Computed values

| crystal | case | method | remark | result |
|---|---|---|---|---|
| InGaZnO₄ in a low-density amorphous state at 5.53 g/cm³ | Zn atom (bonded to 5 O at 1.90 to 2.48 Å), quenched, defect-free, sample ID 2 | DFT (r2SCAN) | such values missed their lab check; a learned potential made the glass | QCC C_Q for Zn-67 33.3 MHz; electric field gradient asymmetry parameter 0.68 |
| reaction of [WO₂(OH)₂(H₂O)₂] with H₃PO₄ in water to give [WO₂(H₂PO₄)(OH)(H₂O)₂] and H₂O | ligand, in any protonation state: phosphate | DLPNO-CCSD(T)/CBS//B3LYP-D4 plus ωB97M-V/SMD solvation with no outer waters | not checked against measurements, and ωB97M-V/SMD's mean absolute error on binding constants is 8.1 log units | log K at 25 °C 3.7 |
| a-SiO₂ (1.4 free OH nm⁻²) | etch step (*O)3SiF + HF(g) + H2O(g) → (*O)2SiF2 + *OH + H2O(g) (HF breaking the Si-O back bond, with H2O as the proton's relay), at the Si atom initially bonded to one F (1.58 Å) and three O (1.62, 1.64, 1.66 Å), 1.66 Å bond cleaved, 1.45 nm² surface cell | RPBE//r2SCAN+rVV10 | r2SCAN+rVV10 missed its lab check on barriers; a lower adsorbed state, with the proton already passed, may exist; one patch of a glass that a learned potential made; one site of one small amorphous model; the surface is metastable, as it has a lower form | activation energy from the adsorbed state 0.57 eV |
| gaseous HfClBr | name: bromochlorohafnium | ωB97M-V//ωB97X-D3(BJ) | spin-contaminated | contribution of hafnium 6s atomic orbitals to the molecular orbital that loses an electron on vertical ionization 56 %; contribution of hafnium 5d atomic orbitals to the molecular orbital that loses an electron on vertical ionization 40 %; residual weight of the vertically ionized orbital after projecting out the occupied free-atom shells 5 %; r.m.s. radius of the orbital that loses an electron on vertical ionisation 1.7 Å |
| bare W(110) slab | reaction HfI4 → HfI3* + I*, 1.13 nm² surface unit cell, gas-phase pressure of 10 Pa | transition-state theory on r2SCAN+rVV10 | this method missed its lab check on sticking probabilities; other bonds change too; the product can fall back, so it assumes a further step that takes 1 s | log10 of the site-normalised net rate (s⁻¹) at 150 °C, parallel reactions not considered -0.4; log10 of the site-normalised net rate (s⁻¹) at 250 °C, parallel reactions not considered -0.3; log10 of the site-normalised net rate (s⁻¹) at 350 °C, parallel reactions not considered -0.3; log10 of the site-normalised net rate (s⁻¹) at 450 °C, parallel reactions not considered -0.3 |
| isolated Mo adatom on Ru(0001) with 25% Ag in the top layer | - | r2SCAN+rVV10 | this method missed its lab check on metal adatoms; the slab's magnetism may be an artefact; the added element's arrangement is assumed | adatom binding energy relative to the free atom (negative = bound) -5.357 eV |
| reaction BOF(g) + e⁻ → BF⁺(g) + O⁻(g) + e⁻ | - | ωB97M-V//ωB97X-D3(BJ) | not checked against measurements | 0 K thermochemical threshold energy 16.97 eV |
| transformation of HCl plus SiH(SiH₃)₃ into H₂ plus SiCl(SiH₃)₃ under aqueous conditions | un-ionized molecules at 1 M in pure water, without explicit solvation | r2SCAN-D4/SMD//B3LYP-D4 | checked against only a few measurements | reaction Gibbs energy ΔrG at 25 °C -59.1 kJ/mol |